With DFT-PBE, we obtain for MoW2Si6 in C222, #21 ((001) biaxial strain, ε = +1%) a mean atomic volume of 13.8 Å³/atom. With PET-OMat-S (machine-learned potential), we obtain for InCo6AlN2 in P4/mmm, #123 (remark: without LO-TO splitting) a highest Γ-point phonon frequency of 637 cm^-1.